Calculated properties

NiMgKO6I (space group P312), biaxially strained by +2.4% in the (0001) plane by CHGNet 0.3.0+D3(BJ) (machine-learned potential) => energy relative to the unstrained cell 9.704 meV/atom, mean in-plane stress, positive in tension 4.127 GPa
ordered W0.125Mo0.875 (space group P2/m), biaxially strained by -1.2% in the (100) plane by LDA (remark: doubtful) => energy relative to the unstrained cell 5.996 meV/atom
KTiS2 (space group R-3m), +1.5% biaxial strain in the (11-20) plane by MACE-MPA-0 (machine-learned potential) => energy relative to the unstrained cell 3.253 meV/atom, mean in-plane stress, positive in tension 1.601 GPa
NiSi2 (space group Fm-3m), biaxially strained by +3% in the (111) plane by CHGNet 0.3.0 (machine-learned potential) => energy relative to the unstrained cell 0.305 meV/atom, mean in-plane stress, positive in tension 1.852 GPa
NaCl-type BiSc, -0.5% uniaxial deformation along [111] by PET-MAD-S 1.6 (machine-learned potential) => energy relative to the unstrained cell 0.146 meV/atom, uniaxial stress, positive in tension -0.260 GPa
Sc4Y3N7 (space group C2/m), biaxially strained by -2.4% in the (001) plane by GGA-PBE (remark: doubtful) => energy relative to the unstrained cell 19.77 meV/atom
ordered W0.5Mo0.5Se2 (space group P-6m2), biaxially strained by +2% in the (0001) plane by GFN1-xTB (tight binding) (remark: doubtful: it relaxed to a cell whose proportions differ from the given one's by over 8%) => energy relative to the unstrained cell 8.270 meV/atom, mean in-plane stress, positive in tension 3.312 GPa
PdSeS (space group Pca2_1), -1.5% uniaxial deformation along [010] by rev-vdW-DF2 => energy relative to the unstrained cell 0.393 meV/atom, uniaxial stress, positive in tension -0.150 GPa
monoclinic GaInO3, biaxially strained by +3% in the (010) plane by GGA-PBEsol => energy relative to the unstrained cell 16.57 meV/atom, mean in-plane stress, positive in tension 7.270 GPa
Mo2W5 (space group C2/m), biaxially strained by -2.4% in the (010) plane by EAM (force field) => energy relative to the unstrained cell 32.59 meV/atom, mean in-plane stress, positive in tension -14.31 GPa
ZnTe, +3% uniaxial deformation along [110] by GGA-PBE => energy relative to the unstrained cell 4.495 meV/atom, uniaxial stress, positive in tension 1.666 GPa
Al2Mo (space group I4_1/amd), +2% biaxial strain in (001), no Poisson relaxation by PET-OMAD-S (machine-learned potential) => energy relative to the unstrained cell 11.38 meV/atom, mean in-plane stress, positive in tension 5.881 GPa
BiSbTe3, 2D sheet, uniaxially strained in-plane by +1.5%, normal to a shortest lattice vector by CHGNet 0.3.0 (machine-learned potential) => energy relative to the unstrained cell 0.320 meV/atom, uniaxial stress, positive in tension 0.196 N/m
Fe2RuPd2Ni3 (space group Pmm2), -1.5% biaxial strain in the (010) plane by PET-OMat-S (machine-learned potential) => energy relative to the unstrained cell 4.535 meV/atom, mean in-plane stress, positive in tension -3.796 GPa
ordered Ta0.5Nb0.5P (space group Imm2), biaxially strained by -1% in the (001) plane by GGA-PBE => energy relative to the unstrained cell 3.967 meV/atom, mean in-plane stress, positive in tension -3.845 GPa
WHfO5 (space group C2), +3.6% biaxial strain in (100), no Poisson relaxation by MACE-MPA-0 (machine-learned potential) => energy relative to the unstrained cell 27.29 meV/atom, mean in-plane stress, positive in tension 8.689 GPa
Na3ClI2 (space group P-3m1), biaxially strained by +3% in the (0001) plane by PBE+D3 => energy relative to the unstrained cell 4.870 meV/atom, mean in-plane stress, positive in tension 0.893 GPa
C49-TiSi2, biaxially strained by +0.75% in the (001) plane by PET-OMat-S (machine-learned potential) => energy relative to the unstrained cell 1.128 meV/atom, mean in-plane stress, positive in tension 1.657 GPa
Zn4S2SeTe (space group P3m1), under uniaxial strain of +4.5% in the [0001] direction, other dimensions fixed by PET-OMat-S (machine-learned potential) => energy relative to the unstrained cell 15.44 meV/atom, uniaxial stress, positive in tension 4.548 GPa
ordered ZnS0.5Se0.5 (space group P3m1), biaxially strained by +0.5% in the (0001) plane by PET-OMAD-S (machine-learned potential) => energy relative to the unstrained cell 0.466 meV/atom, mean in-plane stress, positive in tension 0.708 GPa
TaPbSe2 (space group P-6m2), -2% uniaxial strain along [11-20] by LDA (remark: doubtful) => energy relative to the unstrained cell 3.730 meV/atom
Ni3Pd2Co3 (space group Pm), biaxially strained by +1% in the (001) plane by MACE-MPA-0 (machine-learned potential) => energy relative to the unstrained cell 2.695 meV/atom, mean in-plane stress, positive in tension 3.429 GPa
TaBiBa2O6 (space group R-3), biaxially strained by -1% in the (0001) plane by GGA-PBE => energy relative to the unstrained cell 2.283 meV/atom, mean in-plane stress, positive in tension -2.155 GPa
GaTlTe2 (space group I4/mcm), -1.5% uniaxial deformation along [001] by GGA-PBE => energy relative to the unstrained cell 1.197 meV/atom, uniaxial stress, positive in tension -0.794 GPa